DFT results

compound  symmetry  theory  result
cubic ordered Al0.25In0.75N  P-43m  r2SCAN+D3(BJ)  Voigt–Reuss–Hill shear modulus 67.70 GPa; Hill Young's modulus EH 177.8 GPa; second-order elastic constant C11 208.6 GPa; second-order elastic constant C12 133.6 GPa; second-order elastic constant C44 100.5 GPa; polycrystalline Poisson's ratio ν (Hill average) 0.313
tetragonal Cs3TaO8  I-42m  LDA  Voigt–Reuss–Hill shear modulus 14.20 GPa; Hill Young's modulus EH 38.07 GPa; second-order elastic constant C11 81.97 GPa; second-order elastic constant C12 32.67 GPa; second-order elastic constant C13 20.14 GPa; second-order elastic constant C33 57.65 GPa
orthorhombic InTaO2S2  Cmmm  PBE  Voigt–Reuss–Hill shear modulus 47.24 GPa; Hill Young's modulus EH 123.4 GPa; polycrystalline Poisson's ratio ν (Hill average) 0.306; speed of sound (longitudinal, polycrystalline) 5.153 km s⁻¹; isotropic aggregate VS 2.723 km s⁻¹; Debye temperature ΘD from the average sound velocity 352.3 K
monoclinic Ga2AlSbAs2  C2  MACE-MPA-0 (machine-learned potential)  Voigt–Reuss–Hill shear modulus 29.25 GPa; Hill Young's modulus EH 75.07 GPa; frequency of the highest optical mode at Γ in the computed cell 321.9 cm^-1
trigonal MgZn2Si3N6  P31m  r2SCAN+D3(BJ)-ATM  Voigt–Reuss–Hill shear modulus 100.4 GPa; Hill Young's modulus EH 254.6 GPa; frequency of the highest optical mode at Γ in the computed cell 1045 cm^-1; ΔE_mix vs. P3m1 ZnSiN2 and P3m1 MgSiN2 -7.134 meV per atom
rhombohedral Al2CTe  R3m  PET-MAD-S 1.6 (machine-learned potential)  Voigt–Reuss–Hill shear modulus 48.32 GPa; Hill Young's modulus EH 119.0 GPa; second-order elastic constant C11 169.5 GPa; second-order elastic constant C12 35.33 GPa; second-order elastic constant C13 32.16 GPa; second-order elastic constant C33 132.6 GPa
Zr2NbSiN2  Cm  PET-MAD-S 1.6 (machine-learned potential)  Voigt–Reuss–Hill shear modulus 44.36 GPa; Hill Young's modulus EH 118.3 GPa; frequency of the highest optical mode at Γ in the computed cell 719.6 cm^-1
orthorhombic TiPdSi2  Pmn21  PET-MAD-S 1.6 (machine-learned potential)  Voigt–Reuss–Hill shear modulus 49.11 GPa; Hill Young's modulus EH 131.8 GPa; polycrystalline Poisson's ratio ν (Hill average) 0.343; speed of sound (longitudinal, polycrystalline) 5.783 km s⁻¹; isotropic aggregate VS 2.830 km s⁻¹; Debye temperature ΘD from the average sound velocity 390.4 K